Within DFT-r2SCAN, a neutral F vacancy in TcLiF₆ (Fm3̄m, cubic) (32-atom cell) is found to have a mean outward shift of the defect site's first shell of neighbours of 0.092 Å and a largest shift of a host atom of 0.233 Å. A neutral Hf-on-Mn antisite defect in GaMn₃Hf₂ (R3̄m, rhombohedral) (24-atom cell) was studied in DFT-PBEsol, where its mean outward shift of the defect site's first shell of neighbours equals 0.102 Å and its largest shift of a host atom equals 0.123 Å. A neutral Ti-on-Hf antisite defect in Al₄TiHf (F4̄3m, cubic) (48-atom cell) was studied in DFT-r2SCAN, where its mean outward shift of the defect site's first shell of neighbours equals -0.014 Å and its largest shift of a host atom equals 0.019 Å. A neutral Ge-on-Si antisite defect in SiGe (P3m1, trigonal) (36-atom cell) was studied in DFT-r2SCAN, where its mean outward shift of the defect site's first shell of neighbours equals 0.037 Å and its largest shift of a host atom equals 0.040 Å.